Calculations on trigonal ordered In0.25Ga0.75P0.75Sb0.25 in P3m1 with r2SCAN+D3(BJ)-ATM+SOC yield an average volume per atom of 23 A^3/atom.

With DFT (PBEsol), we obtain for PdHgS2 in P3m1 an average volume per atom of 20 A^3/atom.

With LC-ωPBE, we obtain for tetragonal Ba4Ge3O10 in I4/mmm (+0.75% uniaxial strain along [110]) an average volume per atom of 13 A^3/atom.

Calculations on cubic intermetallic ZrPdCuSn in F-43m with hybrid DFT (HSE06) yield an average volume per atom of 17 A^3/atom.